Crystal; Symmetry; System; Functional; Remark; Result
Mn2B2Si; #65; -; r2SCAN meta-GGA; doubtful: it includes the strain energy of another functional's geometry; ΔEf -0.2 eV per atom
rorisite (CaFCl); #129; -1.2% isotropic strain within the (001) plane; DD-r²SCANH; -; calculated band-gap energy 9.2 eV
Ti5TaRu6; Cmmm; -3% biaxial strain in the (100) plane; DFT (PBEsol); -; V/N 14 A^3/atom
InAu4; #74; -; HSE06 hybrid DFT; -; D(E) averaged from about 0.2 eV below to about 0.2 eV above EF 0.257 states/eV per atom